First-principles data

Q: What does r²SCAN+U give for betaII-Li2MnO4Si (temperature: 300 K)?
A: The force from third-order IFCs as % of that from second-order IFCs at classical thermal displacements is 16, the percent 4-phonon contribution to τ⁻¹ of heat-carrying phonons is 5 and the wave-like tunneling share of κ_L in percent is 3.

Task: estimate the r²SCAN result for BaMnS6Si2 [C2/c] (temperature: 300 K).
Answer: force from third-order IFCs as % of that from second-order IFCs at classical thermal displacements 18, percent 4-phonon contribution to τ⁻¹ of heat-carrying phonons 12 and wave-like tunneling share of κ_L in percent 16

Task: estimate the r²SCAN result for ordered ZnSiSb0.5As1.5 [C2] (temperature: 300 K).
Answer: force from third-order IFCs as % of that from second-order IFCs at classical thermal displacements 17, percent 4-phonon contribution to τ⁻¹ of heat-carrying phonons 10 and wave-like tunneling share of κ_L in percent 0.00

Q: What does r²SCAN give for Cu2MgSiSe2S2 [Fmm2] (at 600 K)?
A: The force from third-order IFCs as % of that from second-order IFCs at classical thermal displacements is 28, the percent 4-phonon contribution to τ⁻¹ of heat-carrying phonons is 25 and the wave-like tunneling share of κ_L in percent is 8.

Q: What does r²SCAN+U give for CaCoLaNbO6 [Pc] (temperature: 600 K)?
A: The force from third-order IFCs as % of that from second-order IFCs at classical thermal displacements is 21, the percent 4-phonon contribution to τ⁻¹ of heat-carrying phonons is 12 and the wave-like tunneling share of κ_L in percent is 41.

Q: What does r²SCAN give for Ir2S3 [Pbcn] (temperature: 300 K)?
A: The force from third-order IFCs as % of that from second-order IFCs at classical thermal displacements is 10, the percent 4-phonon contribution to τ⁻¹ of heat-carrying phonons is 3 and the wave-like tunneling share of κ_L in percent is 0.00.

Q: What does r²SCAN give for BaO5PdY2 [P4/mbm] (temperature: 300 K)?
A: The force from third-order IFCs as % of that from second-order IFCs at classical thermal displacements is 15, the percent 4-phonon contribution to τ⁻¹ of heat-carrying phonons is 10 and the wave-like tunneling share of κ_L in percent is 16.

Q: What does r²SCAN+rVV10 give for ordered BaTe0.2S0.8 [C2/m] (temperature: 300 K)?
A: The force from third-order IFCs as % of that from second-order IFCs at classical thermal displacements is 19, the percent 4-phonon contribution to τ⁻¹ of heat-carrying phonons is 6 and the wave-like tunneling share of κ_L in percent is 5.

Task: estimate the r²SCAN result for Cs8O19Ta6 [I4/m] (temperature: 600 K).
Answer: force from third-order IFCs as % of that from second-order IFCs at classical thermal displacements 23, percent 4-phonon contribution to τ⁻¹ of heat-carrying phonons 19 and wave-like tunneling share of κ_L in percent 59

Q: What does r²SCAN give for Ti3P-type Nb3Si (temperature: 300 K)?
A: The force from third-order IFCs as % of that from second-order IFCs at classical thermal displacements is 12, the percent 4-phonon contribution to τ⁻¹ of heat-carrying phonons is 2 and the wave-like tunneling share of κ_L in percent is 2.

Q: What does r²SCAN+U give for Cl6CrNa3 [P-31c] (temperature: 300 K)?
A: The force from third-order IFCs as % of that from second-order IFCs at classical thermal displacements is 23, the percent 4-phonon contribution to τ⁻¹ of heat-carrying phonons is 15 and the wave-like tunneling share of κ_L in percent is 26.

Task: estimate the r²SCAN+U result for MgVO2 [Fd-3m] (at 300 K).
Answer: force from third-order IFCs as % of that from second-order IFCs at classical thermal displacements 15 and percent 4-phonon contribution to τ⁻¹ of heat-carrying phonons 5